Simulation summary

At the DFT (r2SCAN) level, C4Nb2TaTi (P2/m, monoclinic) shows a CIELAB lightness L* of 67, a CIE a* of 6, a b* coordinate in CIELAB colour space of 4 and a C* (CIELAB color) of 7.
According to DFT (r2SCAN), InLa2Pt2 (Cmmm, orthorhombic) has a CIELAB lightness L* of 73, a CIE a* of 2, a b* coordinate in CIELAB colour space of 3 and a C* (CIELAB color) of 4.
According to r²SCAN+rVV10, As3La6PS2 (C2/m, monoclinic) has a CIELAB lightness L* of 61, a CIE a* of -2, a b* coordinate in CIELAB colour space of 0.00 and a C* (CIELAB color) of 2.
According to DFT (r2SCAN), As2HfLa (R-3m, rhombohedral) has a CIELAB lightness L* of 67, a CIE a* of -5, a b* coordinate in CIELAB colour space of -1 and a C* (CIELAB color) of 5.
According to DFT (r2SCAN), As4La2Pd3Rh (P-4m2, tetragonal) has a CIELAB lightness L* of 73, a CIE a* of -1, a b* coordinate in CIELAB colour space of 0.00 and a C* (CIELAB color) of 1.
At the DFT (r2SCAN) level, H4Na4PdPt (P4/mmm, tetragonal) shows a CIELAB lightness L* of 73, a CIE a* of 0.00, a b* coordinate in CIELAB colour space of 6 and a C* (CIELAB color) of 6.
At the DFT (r2SCAN) level, Al2YZn9 (I41/amd, tetragonal) shows a CIELAB lightness L* of 88, a CIE a* of 0.00, a b* coordinate in CIELAB colour space of -1 and a C* (CIELAB color) of 1.
According to DFT (r2SCAN), B10IrLa2 (Pbam, orthorhombic) has a CIELAB lightness L* of 67, a CIE a* of 0.00, a b* coordinate in CIELAB colour space of 4 and a C* (CIELAB color) of 4.
According to r²SCAN+rVV10, FrPd2Cl8 (P2/m) has a CIELAB lightness L* of 66, a CIE a* of -6, a b* coordinate in CIELAB colour space of 6 and a C* (CIELAB color) of 8.
At the DFT (r2SCAN) level, GeLaNi2 (Pmma, orthorhombic) shows a CIELAB lightness L* of 76, a CIE a* of -1, a b* coordinate in CIELAB colour space of 4 and a C* (CIELAB color) of 4.
According to r²SCAN+rVV10, AsBa2BiZn (Cmc21, orthorhombic) has a CIELAB lightness L* of 71, a CIE a* of -2, a b* coordinate in CIELAB colour space of -1 and a C* (CIELAB color) of 2.
At the DFT (r2SCAN) level, B4CaW (P6/mmm, hexagonal) shows a CIELAB lightness L* of 71, a CIE a* of 6, a b* coordinate in CIELAB colour space of 1 and a C* (CIELAB color) of 6.
At the DFT (r2SCAN) level, GaIrPdZn (F-43m, cubic) shows a CIELAB lightness L* of 77, a CIE a* of -4, a b* coordinate in CIELAB colour space of 5 and a C* (CIELAB color) of 7.
At the r²SCAN+rVV10 level, GeLa2S (I41/amd, tetragonal) shows a CIELAB lightness L* of 63, a CIE a* of 3, a b* coordinate in CIELAB colour space of -1 and a C* (CIELAB color) of 3.
At the DFT (r2SCAN) level, L10 MnIr (P4/mmm) shows a CIELAB lightness L* of 84, a CIE a* of -1, a b* coordinate in CIELAB colour space of -4 and a C* (CIELAB color) of 5.
At the DFT (r2SCAN) level, Rh5Sc4Zr (P4/mmm, tetragonal) shows a CIELAB lightness L* of 72, a CIE a* of 7, a b* coordinate in CIELAB colour space of 16 and a C* (CIELAB color) of 17.
According to DFT (r2SCAN), KNi2S2 (I4/mmm) has a CIELAB lightness L* of 61, a CIE a* of -2, a b* coordinate in CIELAB colour space of -12 and a C* (CIELAB color) of 12.
According to DFT (r2SCAN), AuPZr3 (Cmcm, orthorhombic) has a CIELAB lightness L* of 77, a CIE a* of 3, a b* coordinate in CIELAB colour space of 9 and a C* (CIELAB color) of 9.
At the DFT (r2SCAN) level, CuLaNiY (Amm2, orthorhombic) shows a CIELAB lightness L* of 79, a CIE a* of -1, a b* coordinate in CIELAB colour space of 3 and a C* (CIELAB color) of 3.
At the DFT (r2SCAN) level, B6Ta3V2 (Cmmm, orthorhombic) shows a CIELAB lightness L* of 76, a CIE a* of 3, a b* coordinate in CIELAB colour space of 3 and a C* (CIELAB color) of 5.
At the DFT (r2SCAN) level, CaPdBN (P4/nmm) shows a CIELAB lightness L* of 63, a CIE a* of 5, a b* coordinate in CIELAB colour space of -2 and a C* (CIELAB color) of 5.
At the DFT (r2SCAN) level, Al6Ca2Sr (P6/mmm, hexagonal) shows a CIELAB lightness L* of 80, a CIE a* of 1, a b* coordinate in CIELAB colour space of 8 and a C* (CIELAB color) of 8.
According to DFT (r2SCAN), Ga4Pd6Y (P-6m2, hexagonal) has a CIELAB lightness L* of 77, a CIE a* of 5, a b* coordinate in CIELAB colour space of 0.00 and a C* (CIELAB color) of 5.
At the DFT (r2SCAN) level, NdAuSn (P63/mmc) shows a CIELAB lightness L* of 74, a CIE a* of 1, a b* coordinate in CIELAB colour space of 10 and a C* (CIELAB color) of 10.